Calculations on 1T-S₂Ta with optB86b-vdW yield a density of states within about 0.4 eV of the Fermi level of 0.466 states/eV per atom.